First-principles data

[RPBE on rescaled r²SCAN geometries] AlRh (Pm-3m, No. 221), freestanding 0.63-nm-thick (110)-oriented thin film, 3 atomic layers, with 8 N atoms/nm² adsorbed in an ordered layer on the top face, 300 K, current along [1-10] (remark: not checked against measurements; functionals differ widely on its moments): ballistic conductance normalised to width = 4.75 G₀/nm, conductance per unit cross-section in the ballistic limit = 0.575 ×10¹⁵ S/m², ballistic conductance per unit area normalised by its bulk value = 1.37, conductivity relative to bulk at the same constant relaxation time = 0.606, ballistic conductance normalized to the clean-film value in the same crystallographic direction = 0.868